| crystal | symmetry | case | functional | remark | result |
|---|---|---|---|---|---|
| the reaction MoCl2* → MoCl* + Cl* on Mo(110) precovered with 7.1 Cl per nm² | - | 1.12 nm² cell | optB88-vdW//rev-vdW-DF2 | the same calculation in rev-vdW-DF2 missed its lab check on clean surfaces' barriers; the saddle has no imaginary mode on a rigid slab; the layer rearranges into a higher form than its reference, and a lower one may exist | energy of the transition state less that on the clean surface, both relative to the gas 2.15 eV |
| a shorted capacitor of polar (Pca21) Hf0.5Zr0.5O2 (111) between Ru(0001) electrodes | - | 6 cation planes thick, ordered alloy, hcp Ru strained to fit the film, abrupt single-domain model, polarization counted from cubic fluorite, with W in place of all the outermost cations and 1 O added for each outermost cation at its top interface, polarized toward the top interface, at the interface that the polarization points toward | r²SCAN+rVV10 | not checked against measurements; the film became distorted at an interface; the film reconstructed here | areal density of contacts from the film's O to the electrode's Ru 11.0 per nm²; shortest length of contacts from the film's O to the electrode's Ru 1.91 Å; mean length of contacts from the film's O to the electrode's Ru 2.09 Å; areal density of contacts from the film's W to the electrode's Ru 6.6 per nm²; shortest length of contacts from the film's W to the electrode's Ru 3.62 Å; mean length of contacts from the film's W to the electrode's Ru 3.66 Å |
| Cu at the Σ5 (001) twist grain boundary in fcc Ir | - | Γ = 1/0.74 atoms/nm² | RPBE | only its sign in r2SCAN was checked against measurements | Rice-Wang change in the work of separation per solute atom (negative if embrittling) (solute left where the cleavage finds it) -0.39 eV |
| Ru | P63/mmc | O migration by the interstitial mechanism | PBEsol on rescaled r²SCAN geometries | the same calculation in r2SCAN missed its lab check on diffusivities; reaching this path from the most stable site may cost more | migration barrier for diffusion in three dimensions (without zero-point energy) 1.40 eV; migration barrier for diffusion in three dimensions (with zero-point energy from r2SCAN) 1.36 eV |
| anatase TiO2 with 4 In for Ti and 4 Ta for Ti in 8 formula units | - | lowest arrangement found, stress-free, space group P2/c, the ideal anatase cell's axes a ≤ b, single domain at 0 K and fixed strain | r²SCAN+rVV10 with PBEsol's Born charges and ε∞ | this method missed its lab check | mean static permittivity 11.9; static permittivity along a 12.2; static permittivity along b 12.2; static permittivity along c 11.3 |
| bare Si(100), with buckled dimers (p(2×2)) | - | - | r²SCAN+rVV10 | a thin slab's edges, which may be those of its other face | valence band maximum relative to the vacuum level -5.36 eV; conduction band minimum relative to the vacuum level -4.98 eV |
| quartz (SiO2) | P3221 | complex formed by a vacant Si site and substitutional F on the O site, charge -1, C1 symmetry, local vibrational mode: the 2nd highest of 2, mainly a stretch of Si-F, in a phonon gap | r²SCAN | - | share of the mode's kinetic energy (on the defect's F) 0.50; share of the mode's kinetic energy (on a Si 1.57 Å from the defect's F) 0.40; angle of the motion from the c axis (for the defect's F) 66 degrees |
| the gas-phase dissociative ionization e⁻ + TaCl3Br → TaCl3 + Br⁺ + 2 e⁻ | - | - | PBE0-D3(BJ)//ωB97X-D3(BJ) | not checked against measurements; includes a large, rough spin-orbit shift; a ground state's spin is unsure | thermochemical threshold energy at 0 K 15.52 eV |
| zinc-blende InP | F-43m | P on In's site, charge 0, atom: P with 3 In at 2.52 Å, 2.3 Å from the defect | PBEsol ΔSCF on r²SCAN geometries | such values missed their lab check, which had only other elements; one k-point can split like atoms by about 0.3 eV | core-level P 2p binding-energy shift (relative to the perfect crystal) -0.54 eV |
| freestanding HfO2 membrane with (101) faces and 8 cation layers, derived from the polar oIII polymorph (Pca2_1) | - | clean slab at +1.5% equibiaxial strain, polar axis along [001] | r²SCAN on r²SCAN+rVV10 geometries | not checked against measurements | energy of the equally strained crystal that it was cut from relative to the bulk monoclinic (P21/c) phase without strain 74.1 meV per cation |
| the aqueous cleavage of the Si-Br bond of SiH(SiH3)2-Br (a cluster model of silicon after a halogen's etch) by HF2⁻ | - | 3 further explicit waters, etchant at 1 mol/L, associative path | ωB97M-V/SMD//B3LYP-D4 | this method missed its lab check; the change with temperature is unreliable | Gibbs energy barrier at 80 °C (largest rise from the reactants or any minimum reached first) 68.0 kJ/mol; log10 of the Eyring rate per bond in s⁻¹ (80 °C, 1 mol/L of etchant) 2.8 |
| zincite (ZnO) | - | complex formed by a vacant Zn site and substitutional Ga on the Zn site, charge 0, spin 1/2, about C1 symmetry, nucleus: O with 4 Zn at 1.96 to 1.99 Å, 3.01 Å from the atom with the most spin, the lower in isotropic coupling's size of 2 such | HSE06 | - | principal ¹⁷O hyperfine value (smallest in size) 1.48 MHz; principal ¹⁷O hyperfine value (middle in size) 1.54 MHz; principal ¹⁷O hyperfine value (largest in size) -15.6 MHz; core-polarization part of the isotropic ¹⁷O hyperfine coupling 4.73 MHz |
| TeCl(NH2)(g) dissociating to TeCl(g) and NH2(g) | - | - | CCSD(T)//ωB97X-D3(BJ) | not checked against measurements | bond dissociation energy at 0 K 2.35 eV |
| tetragonal (P42/nmc) ZrO2 with Y on 6.25% of the cation sites and compensating vacancies on 1.56% of the O sites | - | clamped to the polar phase's (001) plane at +1% biaxial strain, in its own lowest orientation, one quasi-random Zr30Y2O63 cell | r²SCAN | not checked against measurements; the tetragonal cell is distorted, and is tetragonal only on average | mean optical permittivity 4.85 |
| AlN(10-10), with one F on each top Al and one H on each top N | - | etch step *AlF + *NH + HCl(g) → *AlF-Cl + *NH-H (HCl splitting its H-Cl bond over AlF and NH), 0.93 nm² cell | r²SCAN+rVV10 | not checked against measurements; other bonds change too | reaction energy (from the separated reactants to the product, at the best site found) 1.34 eV |
| amorphous In-Ga-Zn oxide (In:Ga:Zn = 1:4:1) | - | In atom (bonded to 6 O; 3.68 Å from the defect) at interstitial H (charge -1; as a hydroxyl; nearest metals Ga at 2.4 Å, Ga at 2.4 Å, Ga at 2.5 Å, In at 2.7 Å and In at 2.9 Å) | LAK on r²SCAN geometries | such values missed their lab check, which had only other elements; a learned potential made the glass; metals trap two of the electrons, and in HSE06 such forms are almost never as stable as charge +1; includes a lasting rearrangement of the glass | quadrupole coupling C_Q of ¹¹⁵In -80 MHz |